Computed values

SevenNet-0 (machine-learned potential) gives Zr2Sn2S4SeTe3 (Pm) (2 + 2 superlattice) a volume of 28.1 Å³/atom.
DFT (PBEsol) predicts that FeSeS (P21212) (2 + 2 superlattice) has a volume of 14.5 Å³/atom.
DFT (PBE) gives trigonal ScInGa2O6 (P-3m1) (1/1 superlattice) a volume of 11.8 Å³/atom.
PET-MAD-S 1.6 (machine-learned potential) gives tetragonal ordered CdS0.5Te0.5 (P-4m2) a volume of 30.0 Å³/atom.